First-principles data

According to r2SCAN, an ordered alloy with Te on 1 of 16 W sites in W (space group Im-3m) (neutral W15Te cell of symmetry Pm-3m) has a mean a-axis lattice parameter in terms of the host cell of 3.180 Å.
According to r2SCAN, an ordered substitutional alloy with Nb occupying 1/16 of the Cu sites in Cu (copper) (space group Fm-3m) (neutral Cu15Nb cell, space group Im-3m) has a mean a-axis lattice parameter in terms of the host cell of 3.626 Å.
At the PBEsol level, an ordered substitutional alloy with Al occupying 1/8 of the Ti sites in TiN (titanium nitride) (space group Fm-3m) (neutral Ti7AlN8 cell of symmetry Fm-3m) shows a mean a-axis lattice parameter in terms of the host cell of 4.188 Å.
At the PBEsol level, an ordered substitutional alloy with Y occupying 1/16 of the Mo sites in Mo (molybdenum) (space group Im-3m) (neutral Mo15Y supercell, space group Pm-3m) shows a mean a-axis lattice parameter in terms of the host cell of 3.159 Å.